Formula & Case & Theory & Remark & Result \\
\hline
Ti segregated at the Σ3 (111)[1$\bar{1}$0] symmetric tilt grain boundary in fcc Rh & area per solute atom of 0.75 nm² & DFT (r2SCAN) & only its sign was checked against measurements; the host has moments that may be an artifact & solute-induced change in the work of separation per solute atom in the Rice-Wang model, lowest-energy site on either fracture surface (negative = embrittling) -0.32 eV; work of separation with solute minus that without, per area (solute at the most stable site of either fracture surface) -0.07 J/m² \\
vacuum-separated Hf$_{0.5}$Zr$_{0.5}$O$_{2}$ (001) slab containing 6 cation planes and constructed from the non-centrosymmetric orthorhombic structure (space group Pca2_1) & polar axis c, Hf and Zr in alternate planes, 1×2 cell, with 2 × (OH⁻ added on the positive face and H⁺ added on the negative face), doped with 1 Ti for Hf per 53 Å² cell, dopants in the middle layers & r2SCAN on r2SCAN+rVV10 geometries & not checked against measurements; sensitive to the arrangement of H; its sign can depend on which middle layer the dopants took & dopant-induced shift in the vacuum-level step ΔE$_{vac}$ (P+ surface minus P− surface) 0.13 eV \\